ruthenium growth on Ru(0001) by thermal ALD with sequential pulses of Ru(COD)(CO)3, O2 and H2, doses: 10 Pa for 2 s then 100 Pa for 10 s then 100 Pa for 10 s, with 5 s purges, cod: 1,5-cyclooctadiene; a mean-field microkinetic model on optB88-vdW//rev-vdW-DF2 (worse than guessing on published processes) (remark: this model missed its lab check; the model has no sink for the precursor's carbon, so any that stays limits growth; no growth of Ru, with solid C favoured; that may be false, as this functional puts deposition too far uphill); net growth per cycle (GPC) of Ru at 200 °C: 0.00 atoms/nm²; net growth per cycle (GPC) of Ru at 300 °C: 0.00 atoms/nm²